Computed values

formula; space group; system; theory; result
Al2S2ClBr; Cm; -; rVV10; min. optical phonon freq. at Γ (imag. as negative) 52.47 cm^-1
Al3GaP2As2; Amm2; +0.8% uniaxial strain along [100]; r2SCAN meta-GGA; "cell parameter a 3.974 Å; cell length b 7.880 Å; unit-cell parameter c 11.10 Å; ρ 3.463 g/cm^3; average nearest-neighbour interatomic distance 2.401 Å; shortest P–neighbor distance in the first coordination shell 2.385 Å"
IrAlCu₆; P4/mmm; -; GGA-PBEsol; calculated energy band gap 0.0 eV
Zr₃IrGa₅; P6̄2m; -; MS-PBEl; mean density of states in a window of roughly ±0.2 eV centred on E_F 0.390 states/eV per atom